Simulation summary

Crystal & Case & Method & Remark & Result \\
\hline
hexagonal BN & C-for-N substitution complexed with a vacant N site (C_{N}–Vac_{N}), experimental lattice parameters, q = +1, S = 1/2, approximately Cs symmetry & PBEsol on HSE06 geometries & - & summed spin population Σρ(B) 0.14 electrons; summed spin population Σρ(C) 0.48 electrons; summed spin population Σρ(N) 0.37 electrons \\
beta-Si3N4 & B-for-Si substitution complexed with a Ge-for-Si substitution (B_{Si}–Ge_{Si}), Q = 0, S = 1/2, point group ~Cs & PBEsol on HSE06 geometries & - & summed spin population Σρ(B) -0.01 electrons; summed spin population Σρ(Ge) 0.00 electrons; summed spin population Σρ(N) 1.00 electrons; summed spin population Σρ(Si) 0.01 electrons \\
4H-SiC & B-for-C substitution complexed with a Mg-for-Si substitution (B_{C}–Mg_{Si}), 4H, charge state 0, S = 1/2, hexagonal Si and quasi-cubic C sites, approximately C1 symmetry & PBEsol on HSE06 geometries & this charge is never the stable one & summed spin population Σρ(B) 0.04 electrons; summed spin population Σρ(C) 0.85 electrons; summed spin population Σρ(Mg) 0.03 electrons; summed spin population Σρ(Si) 0.08 electrons \\